MACE-MPA-0 (machine-learned potential) predicts that ordered Zn0.75Hg0.25Te (space group R3m) has an enthalpy of formation of -0.40 eV per atom.
PBEsol+SOC predicts that Mn6SSe2Te3 (space group Pm) (remark: not the ground state) has a mean density of states in a window of roughly ±0.4 eV centred on EF of 0.549 states/eV per atom, a maximum spin magnetic moment on a single atom of 4.352 μ_B and a maximum magnitude of the site-projected orbital moment of 0.022 μ_B.
hybrid DFT (HSE06) predicts that NbW2Ir3 (space group P4/mmm) has a mean density of states in a window of roughly ±0.2 eV centred on EF of 0.425 states/eV per atom.
hybrid DFT (HSE06) predicts that Cu2Sn (space group P-3m1) has an atomic volume of 16.1 Å3/atom.